DFT results

* tetragonal BaPtIn3 (space group P4/nmm): DFT (r2SCAN) cell parameter a 4.859 Å, c-axis length 11.44 Å
* MgGaAlSe2Te2 (space group P1): DFT (r2SCAN) theoretical largest energy gap near the Fermi level 2.189 eV, theoretical HOMO-LUMO energy gap ΔE_HL 2.189 eV
* TiTa2Ru5Al2 (space group P4/mmm), (110) surface, 8.7 Å film: HISS theoretical bandgap 0.00 eV
* NbMo2Se4Te2, sheet: r2SCAN+SOC workfunction 5.26 eV
* trigonal HgSnS(11-20) (space group P3m1), film 5.9 angstroms in thickness: hybrid DFT (HSE06) CBM depth below vacuum 3.27 eV
* monoclinic ZrTi5N (space group Cm): DFT (r2SCAN) theoretical bandgap 0.00 eV
* trigonal La6Co2Pd(11-20) (space group P-31m), film 7.0 angstroms in thickness: r2SCAN+rVV10 density of states N(E) averaged over approximately E_F ± 0.2 eV 1.050 states/eV per atom
* rhombohedral In3Se4 (space group R-3m), Sb(In) defect (6-fold site), 1 out of 12: rMS-RPBEl (remark: doubtful: it includes the strain energy of another functional's geometry) substitution energy 0.95 eV
* Y2LuAlO6 (space group R-3), Sc substituting for Y, 1 in 8: DD-r2SCANH theoretical largest energy gap near the Fermi level 7.055 eV, theoretical HOMO-LUMO energy gap ΔE_HL 7.055 eV
* InAl4As2Sb3 (space group Cm), (010) surface, 4.3 Å film: GW (G0W0@PBE) theoretical direct gap E_g,dir 2.824 eV
* triclinic Mo4W5Ir3Pt3Al9 (space group P1): PET-OMAD-S (machine-learned potential) G_Hill 81.53 GPa, VRH-averaged elastic modulus E 217.5 GPa, largest normal-mode wavenumber at the simulation cell's Brillouin-zone center 496.5 1/cm, mixing energy relative to Mo3IrPtAl3 and W3IrPtAl3 in the P3 structure -1.102 meV per atom, Poisson's ratio (Voigt–Reuss–Hill average) 0.334, longitudinal wave speed c_L in a polycrystal 5.090 km s⁻¹
* cubic Cs2PoBr6 (space group Fm-3m): r2SCAN+rVV10 theoretical largest energy gap near the Fermi level 2.740 eV, theoretical HOMO-LUMO energy gap ΔE_HL 2.740 eV